NiAg3 (space group P4/mmm) (-1.5% uniaxial strain along [110]) was studied in PBEsol, where its calculated Eg equals 0.00 eV.